Crystal; Case; Method; Remark; Binding energy (positive if bound) relative to 2 separate atoms of interstitial H 4.7 Å into the monoclinic HfO2 (Fermi level at mid-gap of monoclinic HfO2) [eV]; Binding energy (positive if bound) relative to 2 separate atoms of interstitial H 4.7 Å into the monoclinic HfO2 (Fermi level at the CBM of monoclinic HfO2) [eV]
defect complex V_O + 2 H near the heterointerface of a monoclinic HfO₂(001) film on amorphous SiO₂; 1.5 Å into the monoclinic HfO2 from interface 1; DFT-r2SCAN; "one site in one model; not checked against measurements"; 2.45; 1.84